Simulation summary

Formula & Space group & Case & Method & Remark & Result & experimental value \\
\hline
PtPdNi2 & Cmmm & - & PBEsol & - & density of states within about 0.4 eV of the Fermi level 1.492 states/eV per atom; spin polarisation near the Fermi level -45.73 %; largest spin moment on one atom 0.766 μB & - \\
BaAg2Sn2 & Fmmm & - & WC & - & density of states within about 0.4 eV of the Fermi level 0.398 states/eV per atom & - \\
PtPd2 & P-3m1 & - & r2SCAN & - & density of states within about 0.4 eV of the Fermi level 1.600 states/eV per atom & - \\
MgCu4P2 & P42/mnm & - & r2SCAN & - & density of states within about 0.4 eV of the Fermi level 0.143 states/eV per atom & - \\
AgPS & Pnma & (001) biaxial strain, ε = -1.2% & SG4 & - & density of states within about 0.4 eV of the Fermi level 0.064 states/eV per atom; energy relative to the unstrained cell 1.576 meV/atom; mean in-plane stress, positive in tension -1.034 GPa & - \\
MoW2Ru9 & P-3m1 & - & HSE06 & - & density of states within about 0.4 eV of the Fermi level 0.698 states/eV per atom & - \\
MnNi4 & I4/m & - & HISS & doubtful: it relaxed to a cell whose proportions differ from the given one's by over 8% & density of states within about 0.4 eV of the Fermi level 0.279 states/eV per atom; spin polarisation near the Fermi level -25.27 %; largest spin moment on one atom 4.188 μB & Ni0.8Mn0.2 (alloy): ordered moment = 0.98 μB (for Mn, 96 K, in 20 kOe field, neutron diffuse scattering) \\
ordered Zr0.5Ti0.5V2Mo3 & C2/m & - & LDA & - & density of states within about 0.4 eV of the Fermi level 1.081 states/eV per atom & - \\
CuPbSeTe & Amm2 & - & HSE06 & - & density of states within about 0.4 eV of the Fermi level 0.383 states/eV per atom & - \\
IrRuO4 & Cmmm & 1 + 1 superlattice & PBEsol & - & density of states within about 0.4 eV of the Fermi level 0.493 states/eV per atom; shear modulus (Hill average) 104.1 GPa; Young's modulus (Hill average) 279.1 GPa; highest zone-centre vibration of the computed cell 716.8 cm⁻¹; Drude plasma energy (mean over directions) 3.480 eV; resistivity times mean free path, ρλ (mean over directions) 13.74 10⁻¹⁶ Ω m² & - \\
HfTa2W3C6 & P4/mmm & - & r2SCAN & - & density of states within about 0.4 eV of the Fermi level 0.375 states/eV per atom & - \\
L10 ZnPt & P4/mmm & constrained to the MnPt lattice & r2SCAN & - & density of states within about 0.4 eV of the Fermi level 0.239 states/eV per atom; highest zone-centre vibration of the computed cell 171.7 cm⁻¹ & - \\